Computed values

BaPd4BiP2 [P4/mmm], neutral Pd vacancy, 32-atom cell
functional: r²SCAN+SOC
DOS near EF (about ±0.4 eV): 0.545 states/eV per atom

Cd3Ga2HfO8 [P1, No. 1], Ag-for-Cd substitution (AgCd) (site 3 of 3), 1 in every 6 substituted
functional: hybrid DFT (HSE06)
ΔE_sub: 3.05 eV

Li4ScIn3Te8 [C2/m, No. 12]
functional: DFT (r2SCAN)
electron band mass: 0.16 m0

wurtzite-stannite Cu2ZnGeS4 [Pmn21]
functional: evGW0@r²SCAN
calculated width of the largest electronic gap close to EF: 1.300 eV
calculated occupied-unoccupied gap: 1.300 eV
experiment: band gap 2.04 eV (orthorhombic)

LaVNiP2 [I-4m2, No. 119], neutral missing P atom (Va(P)), supercell size: 25 atoms
functional: HSEsol
DOS near EF (about ±0.4 eV): 0.298 states/eV per atom
spin polarisation in the vicinity of the Fermi level: 32.98 %
M_tot per cell: 11.55 μ_B
maximum local spin moment: 2.216 μ_B

Nb5C4N [R-3m, No. 166], O-for-N substitution (ON), 1 in every 4 substituted
functional: DFT (r2SCAN)
unit-cell parameter a: 3.161 Å
c lattice constant: 38.87 Å
avg. dopant–NN distance (6 neighbors): 2.391 Å
relative change in volume per atom: 0.443 %

RuH [Fm-3m], (110) surface, 11.2 Å film
functional: DFT-PBEsol
DOS near EF (about ±0.2 eV): 0.700 states/eV per atom

Zn2In3, slab model of the (100) surface, about 11 Å thick, with aluminum in place of the outermost indium
functional: DFT (r2SCAN)
remark: doubtful
DOS near EF (about ±0.2 eV): 0.447 states/eV per atom

Pd3Sb2 [Ibam], neutral Sb vacancy, 30-atom cell, Pd-rich
functional: DFT (r2SCAN)
formation energy: 1.09 eV

ordered Ba2.5Sr0.5S2O [C2/m, No. 12]
functional: SevenNet-0 (machine-learned potential)
remark: doubtful: the cell and its end members may not have kept one structure
mixing energy relative to Ba5SrO6 and Ba5SrS6 in the C2/m structure: 80.69 meV per atom

ordered Ga2S2Te0.25Se0.75 [Pmm2, No. 25]
functional: CAM-B3LYP
calculated band gap: 5.91 eV

CuSnBiTe3 [P21/m], (110) surface, 7.7 Å film
functional: DFT-PBEsol
ionization potential (IP): 4.65 eV